Task: estimate the PBEsol result for ZnHg$_3$Se$_3$Te (R3m).
Answer: elastic constant C44 14.66 GPa, highest zone-centre vibration of the computed cell 193.8 cm⁻¹, Poisson's ratio (Hill average) 0.355, longitudinal speed of sound in a polycrystal 3.104 km/s, transverse speed of sound in a polycrystal 1.471 km/s and elastic Debye temperature 161.4 K

Q: What does PET-OMat-S (machine-learned potential) give for AgNaH$_3$ (I4/mmm)?
A: The elastic constant C44 is 26.17 GPa, the Poisson's ratio (Hill average) is 0.286, the longitudinal speed of sound in a polycrystal is 4.806 km/s, the transverse speed of sound in a polycrystal is 2.630 km/s and the elastic Debye temperature is 396.6 K.

Task: estimate the MACE-MPA-0 (machine-learned potential) result for Lu6TaO12 (R-3).
Answer: elastic constant C44 68.62 GPa, highest zone-centre vibration of the computed cell 729.5 cm⁻¹, Poisson's ratio (Hill average) 0.306, longitudinal speed of sound in a polycrystal 5.068 km/s, transverse speed of sound in a polycrystal 2.680 km/s and elastic Debye temperature 380.6 K

Q: What does PET-OMAD-S (machine-learned potential) give for CsKRb2Te2 (P-3m1)?
A: The elastic constant C44 is 7.34 GPa, the Poisson's ratio (Hill average) is 0.292, the longitudinal speed of sound in a polycrystal is 2.377 km/s, the transverse speed of sound in a polycrystal is 1.288 km/s and the elastic Debye temperature is 123.9 K.

Task: estimate the rigid-ion Morse (force field) result for CaZn3O4 (R-3m).
Answer: elastic constant C44 96.55 GPa, Poisson's ratio (Hill average) 0.272, longitudinal speed of sound in a polycrystal 6.732 km/s, transverse speed of sound in a polycrystal 3.766 km/s and elastic Debye temperature 577.2 K

Q: What does PET-OMat-S (machine-learned potential) give for ZnZr$_3$Hf$_2$ (P4/mmm)?
A: The elastic constant C44 is 60.17 GPa, the Poisson's ratio (Hill average) is 0.310, the longitudinal speed of sound in a polycrystal is 3.997 km/s, the transverse speed of sound in a polycrystal is 2.097 km/s and the elastic Debye temperature is 250.8 K.

Q: What does BEEF-vdW give for VHfSe$_2$Te$_2$ (P$\bar{6}$m2)?
A: The elastic constant C44 is 3.82 GPa and the largest spin moment on one atom is 1.262 μB.

Task: estimate the SevenNet-0 (machine-learned potential) result for Na$_2$SiTeO$_6$ (R3).
Answer: elastic constant C44 21.95 GPa, Poisson's ratio (Hill average) 0.295, longitudinal speed of sound in a polycrystal 5.855 km/s, transverse speed of sound in a polycrystal 3.156 km/s and elastic Debye temperature 459.5 K

Task: estimate the MACE-MPA-0 (machine-learned potential) result for SnZn$_2$SiP$_4$ (I$\bar{4}$).
Answer: elastic constant C44 45.90 GPa, highest zone-centre vibration of the computed cell 413.9 cm⁻¹, Poisson's ratio (Hill average) 0.292, longitudinal speed of sound in a polycrystal 5.646 km/s, transverse speed of sound in a polycrystal 3.059 km/s and elastic Debye temperature 365.5 K

Task: estimate the PET-MAD-S 1.6 (machine-learned potential) result for VTi$_2$C$_2$Si (P3m1).
Answer: elastic constant C44 161.0 GPa, Poisson's ratio (Hill average) 0.218, longitudinal speed of sound in a polycrystal 8.584 km/s, transverse speed of sound in a polycrystal 5.153 km/s and elastic Debye temperature 751.5 K

Task: estimate the PET-OMAD-S (machine-learned potential) result for Al$_2$CuTa (P4/mmm).
Answer: elastic constant C44 82.65 GPa, Poisson's ratio (Hill average) 0.279, longitudinal speed of sound in a polycrystal 5.361 km/s, transverse speed of sound in a polycrystal 2.971 km/s and elastic Debye temperature 403.2 K

Q: What does MACE-MPA-0 (machine-learned potential) give for Mo$_2$VNb (P4/mmm)?
A: The elastic constant C44 is 33.02 GPa, the Poisson's ratio (Hill average) is 0.379, the longitudinal speed of sound in a polycrystal is 6.091 km/s, the transverse speed of sound in a polycrystal is 2.686 km/s and the elastic Debye temperature is 359.4 K.

Q: What does BEEF-vdW give for Au$_2$Ni (I4/mmm)?
A: The elastic constant C44 is 59.23 GPa, the Poisson's ratio (Hill average) is 0.397, the longitudinal speed of sound in a polycrystal is 3.268 km/s, the transverse speed of sound in a polycrystal is 1.350 km/s and the elastic Debye temperature is 180.3 K.

Task: estimate the SevenNet-0 (machine-learned potential) result for Sc$_4$C$_2$SbTe (P$\bar{6}$m2).
Answer: elastic constant C44 44.44 GPa, Poisson's ratio (Hill average) 0.273, longitudinal speed of sound in a polycrystal 5.185 km/s, transverse speed of sound in a polycrystal 2.897 km/s and elastic Debye temperature 365.5 K

Q: What does PET-OMat-S (machine-learned potential) give for Li2CaZnSb2 (P-4m2)?
A: The elastic constant C44 is 12.15 GPa, the Poisson's ratio (Hill average) is 0.301, the longitudinal speed of sound in a polycrystal is 3.793 km/s, the transverse speed of sound in a polycrystal is 2.022 km/s and the elastic Debye temperature is 226.5 K.

Task: estimate the SevenNet-l3i5 (machine-learned potential) result for V$_2$WC$_2$ (R$\bar{3}$m).
Answer: elastic constant C44 61.41 GPa, Poisson's ratio (Hill average) 0.387, longitudinal speed of sound in a polycrystal 5.343 km/s, transverse speed of sound in a polycrystal 2.293 km/s and elastic Debye temperature 345.8 K

Q: What does MACE-MPA-0 (machine-learned potential) give for SrNa$_4$As$_2$ (R$\bar{3}$m)?
A: The elastic constant C44 is 15.44 GPa, the Poisson's ratio (Hill average) is 0.266, the longitudinal speed of sound in a polycrystal is 4.187 km/s, the transverse speed of sound in a polycrystal is 2.365 km/s and the elastic Debye temperature is 265.5 K.

Task: estimate the PET-MAD-S 1.6 (machine-learned potential) result for AlW$_2$ (I4/mcm).
Answer: elastic constant C44 150.2 GPa, Poisson's ratio (Hill average) 0.264, longitudinal speed of sound in a polycrystal 5.243 km/s, transverse speed of sound in a polycrystal 2.970 km/s and elastic Debye temperature 396.3 K

Q: What does PET-OMAD-S (machine-learned potential) give for KIrTe2 (P-3m1)?
A: The elastic constant C44 is 22.39 GPa, the Poisson's ratio (Hill average) is 0.268, the longitudinal speed of sound in a polycrystal is 3.403 km/s, the transverse speed of sound in a polycrystal is 1.917 km/s and the elastic Debye temperature is 209.9 K.

Q: What does PET-MAD-S 1.6 (machine-learned potential) give for Pb$_2$Mg$_2$Sr (I4/mmm)?
A: The elastic constant C44 is 3.61 GPa, the Poisson's ratio (Hill average) is 0.421, the longitudinal speed of sound in a polycrystal is 2.628 km/s, the transverse speed of sound in a polycrystal is 0.973 km/s and the elastic Debye temperature is 104.8 K.

Task: estimate the SevenNet-0 (machine-learned potential) result for CdAg$_2$SiO$_4$ (I$\bar{4}$2m).
Answer: elastic constant C44 5.89 GPa, Poisson's ratio (Hill average) 0.435, longitudinal speed of sound in a polycrystal 4.346 km/s, transverse speed of sound in a polycrystal 1.471 km/s and elastic Debye temperature 202.8 K

Task: estimate the PET-OMAD-S (machine-learned potential) result for BeCd2ZnTe4 (R3m).
Answer: elastic constant C44 16.17 GPa, Poisson's ratio (Hill average) 0.323, longitudinal speed of sound in a polycrystal 3.498 km/s, transverse speed of sound in a polycrystal 1.790 km/s and elastic Debye temperature 193.2 K

Task: estimate the PBEsol result for Ni$_4$ReSc (F$\bar{4}$3m).
Answer: elastic constant C44 53.22 GPa, largest spin moment on one atom 0.825 μB, Poisson's ratio (Hill average) 0.362, longitudinal speed of sound in a polycrystal 5.358 km/s, transverse speed of sound in a polycrystal 2.491 km/s and elastic Debye temperature 361.6 K

Q: What does PET-OMat-S (machine-learned potential) give for Bi$_2$BaO$_6$ (P$\bar{3}$1m)?
A: The elastic constant C44 is 24.85 GPa, the highest zone-centre vibration of the computed cell is 536.0 cm⁻¹, the Poisson's ratio (Hill average) is 0.315, the longitudinal speed of sound in a polycrystal is 3.950 km/s, the transverse speed of sound in a polycrystal is 2.054 km/s and the elastic Debye temperature is 259.5 K.